formula	case	theory	remark	result
Si(110) slab with one H adsorbed on each Si atom of the top layer	reaction GeH4 → GeH3* + H* (opening one of the surface's Si-Si bonds), 1.25 nm² supercell	r²SCAN+rVV10	this method missed its lab check on barriers	activation energy Ea referenced to the adsorbed state 2.51 eV; ETS relative to the separated reactants 2.36 eV
α-cristobalite SiO2(101) surface with 4.9 single silanols/nm²	etch step (*O)2SiF2 + CF4(g) → (*O)SiF3 + *OCF3 (CF4 breaking the Si-O back bond; once the site has reacted with 1 HF), 1.63 nm² surface cell	HSE06-D3(BJ)//r²SCAN+rVV10	r2SCAN+rVV10 missed its lab check on barriers	forward barrier from the adsorbed state 3.48 eV; TS energy relative to isolated reactants 3.32 eV; reverse activation energy 2.93 eV; ΔE‡_overall (maximum of Ej − Ei with state j after state i) 3.48 eV